Calculated properties

EuZrC$_{4}$ [C2/m]
functional: SevenNet-0 (machine-learned potential)
remark: doubtful: it relaxed to a cell whose proportions differ from the given one's by over 8%
softest optical mode frequency at q = 0 (negative if unstable): 86.65 cm-1

BeS [P6$_{3}$/mmc]
functional: DFT (LDA)
remark: doubtful: it includes the strain energy of another functional's geometry
ΔE relative to the ZB phase: 385.8 meV/atom

W$_{2}$MoSi$_{6}$ [Fmmm], -0.75% [001] uniaxial strain
functional: DFT-PBEsol
first-shell Mo bond distance (max.): 2.621 Å
mean transverse strain ε$_{trans}$: 0.099 %

HfSnPtSe$_{6}$ [P3m1], +1% [1$\bar{1}$00] uniaxial strain
functional: PBE+D3(BJ)
mean transverse strain ε$_{trans}$: -0.331 %

CsPbSnF$_{5}$ [Fmmm]
functional: DFT-PBE
m$_{e}$*: 0.66 m_e

K$_{4}$SnTe$_{4}$ [P$\bar{4}$3m]
functional: HSE06@PBE
calculated bandgap: 1.5 eV

ZrSe$_{2}$ [P$\bar{3}$m1], -1.5% [11$\bar{2}$0] uniaxial strain
functional: DFT (LDA)
volume: 24 Å³ per atom

CsGaOSe [Pmm2]
functional: RPBE
DOS within ~0.2 eV of E$_{F}$: 0.177 states/eV per atom
mean Fermi velocity ⟨v$_{F}$⟩: 3.311 10⁵ m/s